Calculated properties

We ran r²SCAN+rVV10 on Bi2CdSe4 (C2/m) and found that its nearest neighbours (Cd–Se) is 2.66 Å and its nearest neighbours (Bi–Se) is 2.75 Å.
When Eu₂I₅K (P2₁/c) is calculated with r²SCAN+rVV10, the nearest neighbours (Eu–I) is 3.20 Å and the nearest neighbours (K–I) is 3.53 Å.
When Al₈Rh (I4/mmm) is calculated with DFT-r2SCAN, the nearest neighbours (Al–Al) is 2.69 Å and the nearest neighbours (Rh–Al) is 2.73 Å.
We ran DFT-r2SCAN on CuIn₂Pd₄Y (R3̄m) and found that its nearest neighbours (Pd–Cu) is 2.56 Å, its nearest neighbours (Pd–In) is 2.73 Å and its nearest neighbours (Y–Pd) is 2.93 Å.